DFT results

| Compound | Space group | System | Functional | Remark | Result |
|---|---|---|---|---|---|
| Zn$_{4}$VN$_{4}$ | P$\bar{4}$3m, #215 | - | WC | - | DOS within ~0.2 eV of E$_{F}$ 0.389 states/eV per atom; spin polarisation in the vicinity of the Fermi level 61.72 %; highest spin magnetic moment among all atomic sites 0.756 μB |
| CdPbSn | Fmmm, #69 | - | PBEsol | - | DOS within ~0.2 eV of E$_{F}$ 0.417 states/eV per atom |
| Ru2GeSi | Fm-3m | - | r2SCAN | - | DOS within ~0.2 eV of E$_{F}$ 0.173 states/eV per atom; mean Fermi speed 9.131 10⁵ m/s |
| PtNi$_{3}$Ge$_{2}$Si$_{2}$ | Pm, #6 | under biaxial strain of +4.5% in the (001) plane, other dimensions fixed | RPBE | - | DOS within ~0.2 eV of E$_{F}$ 0.320 states/eV per atom |
| HfZrWNb$_{2}$N$_{5}$ | Imm2, #44 | - | r2SCAN | - | DOS within ~0.2 eV of E$_{F}$ 0.333 states/eV per atom |
| TiMo$_{3}$Al$_{2}$C$_{2}$ | P3m1, #156 | - | PBEsol | doubtful: the k-mesh, or the interpolation on it, may be too coarse | DOS within ~0.2 eV of E$_{F}$ 0.372 states/eV per atom |
| germanium carbide | Pm, #6 | +1% strain along the [100] axis, no transverse cell relaxation | PBE | - | DOS within ~0.2 eV of E$_{F}$ 0.234 states/eV per atom |
| Hf$_{3}$V$_{2}$N$_{5}$ | R$\bar{3}$m, #166 | +3% (0001) biaxial strain | rev-vdW-DF2 | - | DOS within ~0.2 eV of E$_{F}$ 0.547 states/eV per atom |
| HfTaMoC$_{3}$ | P3m1, #156 | +3% [1$\bar{1}$00]/[11$\bar{2}$0] shear strain | PBEsol | - | DOS within ~0.2 eV of E$_{F}$ 0.393 states/eV per atom; elastic strain energy 6.289 meV per atom; shear stress component 6.125 GPa |
| Hg$_{3}$SeTe$_{2}$ | C222, #21 | - | PBEsol | - | DOS within ~0.2 eV of E$_{F}$ 0.037 states/eV per atom |
| TaNbCo6 | P-6m2 | +0.75% uniaxial strain along [11-20] | PBEsol | - | DOS within ~0.2 eV of E$_{F}$ 0.986 states/eV per atom |
| Nb$_{3}$GeS$_{4}$O | P$\bar{6}$m2, #187 | - | PBE | - | DOS within ~0.2 eV of E$_{F}$ 0.446 states/eV per atom |
| PtPdGeSi | Pmn2$_{1}$, #31 | - | WC | - | DOS within ~0.2 eV of E$_{F}$ 0.246 states/eV per atom |
| NaMoO$_{3}$ | Pm$\bar{3}$m, #221 | - | PBE | doubtful | DOS within ~0.2 eV of E$_{F}$ 0.207 states/eV per atom |
| Li$_{6}$CoSn$_{2}$ | P$\bar{6}$2m, #189 | constrained to the Li$_{6}$CoBi$_{2}$ lattice | PBEsol | doubtful | DOS within ~0.2 eV of E$_{F}$ 0.827 states/eV per atom |
| HfTi$_{2}$IrSi$_{4}$ | Pm, #6 | +3% (001) biaxial strain | PBEsol | - | DOS within ~0.2 eV of E$_{F}$ 0.514 states/eV per atom; elastic strain energy 18.68 meV per atom; mean in-plane stress σ$_{∥}$ (positive = tensile) 6.757 GPa |